DFT results

Task: estimate the DFT (r2SCAN) result for one added water molecule (whole or as two hydroxyls) in amorphous Ga-Zn oxide (Ga:Zn = 2:1) (remark: a learned potential made the glass; not checked against measurements, and a related check on crystals missed).
Answer: site-to-site standard deviation beside voids of the dissociated-minus-intact energy (two hydroxyls minus whole molecule) 0.34 eV